First-principles data

compound; space group; theory; result
K5HBr4; I4/mmm; r²SCAN+rVV10; "principal EFG component Vzz at the H site 0.039 ×10²¹ V/m²; asymmetry parameter η of the H EFG tensor 0.00; magnitude of the H quadrupole coupling constant 0.0027 MHz; highest pure quadrupole resonance frequency of hydrogen 0.002 MHz"
SrCu2Ga5; Immm; r2SCAN; "principal EFG component Vzz at the Sr site 2.61 ×10²¹ V/m²; asymmetry parameter η of the Sr EFG tensor 0.42; magnitude of the Sr quadrupole coupling constant 19.2 MHz; highest pure quadrupole resonance frequency of strontium 3.16 MHz; principal EFG component Vzz at the Cu site 1.11 ×10²¹ V/m²; asymmetry parameter η of the Cu EFG tensor 0.31"
KPbLaCl6; P42nm; r²SCAN+rVV10; "principal EFG component Vzz at the K site 0.72 ×10²¹ V/m²; asymmetry parameter η of the K EFG tensor 0.38; magnitude of the K quadrupole coupling constant 1.05 MHz; highest pure quadrupole resonance frequency of potassium 0.537 MHz; principal EFG component Vzz at the Pb site 4.04 ×10²¹ V/m²; asymmetry parameter η of the Pb EFG tensor 0.91"
Ba3YAl2O8; P2/c; r2SCAN; "principal EFG component Vzz at the Y site -5.97 ×10²¹ V/m²; asymmetry parameter η of the Y EFG tensor 0.56; principal EFG component Vzz at the Al site -0.48 ×10²¹ V/m²; asymmetry parameter η of the Al EFG tensor 0.57; magnitude of the Al quadrupole coupling constant 1.71 MHz; highest pure quadrupole resonance frequency of aluminum 0.485 MHz"
Ba3Mg2In; Cmmm; r2SCAN; "principal EFG component Vzz at the Mg site -0.22 ×10²¹ V/m²; asymmetry parameter η of the Mg EFG tensor 0.92; magnitude of the Mg quadrupole coupling constant 1.05 MHz; highest pure quadrupole resonance frequency of magnesium 0.281 MHz; principal EFG component Vzz at the In site 4.40 ×10²¹ V/m²; asymmetry parameter η of the In EFG tensor 0.39"
SrAg2In; P63/mmc; r2SCAN; "principal EFG component Vzz at the In site 13.0 ×10²¹ V/m²; asymmetry parameter η of the In EFG tensor 0.00; magnitude of the In quadrupole coupling constant 243 MHz; highest pure quadrupole resonance frequency of indium 40.5 MHz"
C6H8N2O2; P21/c; r²SCAN+rVV10; "principal EFG component Vzz at the O site 25.2 ×10²¹ V/m²; asymmetry parameter η of the O EFG tensor 0.55; magnitude of the O quadrupole coupling constant 15.6 MHz; highest pure quadrupole resonance frequency of oxygen 4.44 MHz; principal EFG component Vzz at the N site 3.53 ×10²¹ V/m²; asymmetry parameter η of the N EFG tensor 0.38"
Sr2CuAu3Al4; P-4m2; r2SCAN; "principal EFG component Vzz at the Sr site 2.05 ×10²¹ V/m²; asymmetry parameter η of the Sr EFG tensor 0.11; magnitude of the Sr quadrupole coupling constant 15.1 MHz; highest pure quadrupole resonance frequency of strontium 2.52 MHz; principal EFG component Vzz at the Cu site 1.12 ×10²¹ V/m²; asymmetry parameter η of the Cu EFG tensor 0.00"